Calculated properties

[DFT-r2SCAN] Rh3InGa2 [P4/mmm]: unsigned quadrupole coupling constant (QCC) of Ga = 3.18 MHz, highest Ga NQR frequency = 1.59 MHz
[DFT-r2SCAN] RbKCdSn [Amm2]: volume per atom = 40.0 Å³ per atom
[r²SCAN+U shifted to the HSE06 gap] ZnNi4O5 [Immm, #71]: refractive index for 589 nm light polarised parallel to the a-axis = 2.22, refractive index at 589 nm for light polarized along b = 2.24, refractive index along the c axis at 589 nm = 2.23
[DFT-r2SCAN] BaMg6Au3 [P21/m, #11]: ρλ product along the least favorable axis = 36.6 ×10⁻¹⁶ Ω m²
[DFT-r2SCAN] LiEuP3O9 [P-1, #2]: electron effective mass at 19° from the a axis = 0.50 m0, electron effective mass at 22° from [10−1] = 0.51 m0, conduction-band effective mass 14° off the ac-plane normal = 0.60 m0
[DFT-r2SCAN] Sc3ZnN [Cmmm, #65]: dip position in the reflection spectrum = 700 nm, dip reflectivity R_dip = 43 %
[DFT-r2SCAN] Rh4IrPt5 [P-1, #2], 193Ir Mössbauer spectrum: Ir isomer shift δ (vs. Ir metal) = 0.11 mm/s
[r²SCAN+rVV10] Cs2Tl2Se3 [C2/m, #12]: electron effective mass = 0.49 m0
[DFT-HSE06] C9H10ClN3O5Ru [P-1, #2]: computed bandgap energy = 3.57 eV
[DFT-HSE06] KPuIrO6 [C2/m, #12]: computed bandgap energy = 0.00 eV
[DFT-r2SCAN] Sc2TiZn3 [P4/mmm, #123]: bulk elastic modulus = 91 GPa
[DFT-r2SCAN] BaPdZn [P63/mmc, #194]: electronic density of states at the Fermi level N(EF) = 0.49 per eV per atom
[DFT-r2SCAN] La3Mg7Pt4 [C2/m, #12]: C44 = 35.5 GPa, C55 = 17.6 GPa, C66 = 21.2 GPa, C15 = -3.3 GPa, C25 = -0.1 GPa, C35 = -1.3 GPa
[DFT-r2SCAN] HfGa2 [Cmmm, #65]: Drude plasma frequency = 4.33 eV, r.m.s. Fermi speed = 6.76 ×10⁵ m/s, resistivity–mean free path product (ρλ) = 18.7 ×10⁻¹⁶ Ω m², min. plasma freq. = 3.58 eV, max. plasma freq. = 4.76 eV, ρλ product along the best axis = 14.4 ×10⁻¹⁶ Ω m²
[r²SCAN+rVV10] NaLiZn2Cl6 [C2/c, #15]: electron effective mass = 0.49 m0
[r²SCAN+rVV10] Y4Bi2SbAs [P2/m]: volume per atom = 29.0 Å³ per atom
[r²SCAN+SOC] Fr2RbYF6 [Fm-3m, #225]: VB spin splitting = 0.00 meV, valence-band spin-splitting constant = 0.00 eV Å, conduction-band spin splitting = 0.00 meV, spin-splitting coefficient αCB = 0.00 eV Å
[r²SCAN+rVV10 shifted to the HSE06 gap] C14H13N3O2 [P-1, #2]: refractive index extrapolated to infinite wavelength = 1.74, electronic dielectric constant = 3.01, n at 589 nm = 1.78, static electronic birefringence = 0.217, birefringence at 589 nm = 0.231, νd = 26
[DFT-r2SCAN] PdZrF6 [R-3]: effective hole mass parallel to the ab plane = 14 m0, hole effective mass along the c axis = 11 m0
[DFT-r2SCAN] IrZnGe [P4/nmm, #129]: hyperbolic spectral bandwidth Δ(ħω) = 0.00 eV, interband ε2 averaged over 800–2500 nm = 4.8
[r²SCAN+rVV10 shifted to the HSE06 gap] NbH10C4OS2Cl3 [P1, #1]: E_onset (direct absorption, α = 1/μm) = 3.25 eV, computed absorption edge offset above Eg = 0.09 eV, E_onset (direct absorption, α = 10/μm) = 3.84 eV, direct-transition absorption coefficient α(589 nm) = 0.00 per μm, ideal PCE at 0.5 μm absorber thickness (direct transitions only) = 1.2 %
[DFT-r2SCAN] RaPr2PdO5 [P4/mbm, #127]: conduction-band density-of-states effective mass = 9.0 m0, effective density of states at the conduction band edge at 300 K = 6.8e+20 cm⁻³, energy of the next conduction band above the lowest one = 0.00 eV, hole effective mass = 4.3 m0, hole density-of-states effective mass = 9.4 m0, NV (300 K) = 7.3e+20 cm⁻³
[DFT-r2SCAN] NaEuAs2O7 [C2, #5]: hole mass along the b-axis = 4.6 m0, hole effective mass at 18° from the normal to the bc plane = 7.1 m0, hole effective mass mh* at 18° from [001] = 18 m0
[r²SCAN+rVV10] BaSr2SbN [P4/mmm, #123]: N(EF) with SOC = 0.02 per eV per atom
[DFT-HSE06] Mn2Te3 [P21/m, #11]: computed bandgap energy = 0.00 eV
[DFT-r2SCAN] SrAg2ZnGa [Imm2, #44]: reflectivity (450 nm) = 70 %, reflectivity (550 nm) = 75 %, reflectivity (633 nm) = 72 %, reflectivity (650 nm) = 73 %
[DFT-r2SCAN] SrAgSn3 [I4mm, #107]: real part of the dielectric function at 633 nm = 4.4, imaginary relative permittivity (2nk) at 633 nm = 21
[DFT-r2SCAN] YIrC2 [Amm2, #38]: G = 77.4 GPa, elastic modulus (E) = 202 GPa, ν = 0.31, calculated density = 9.34 g/cc, B = 151 GPa, A^U = 1.2
[DFT-r2SCAN] Sr5In2N4 [Cmce, #64]: average Bader volume of Sr = 20.9 Å3, average Bader volume of In = 27.7 Å3, average Bader volume of N = 20.2 Å3
[r²SCAN+rVV10] TlMnScSe3 [Cmcm]: electron effective mass = 2.20 m0
[DFT-r2SCAN] YPd4In2Ga [R-3m]: average Bader volume of Y = 14.3 Å3, average Bader volume of Pd = 19.8 Å3, average Bader volume of In = 17.8 Å3, average Bader volume of Ga = 13.4 Å3
[DFT-r2SCAN] Na2Cu2B12O21 [C2/c]: bulk elastic modulus = 34 GPa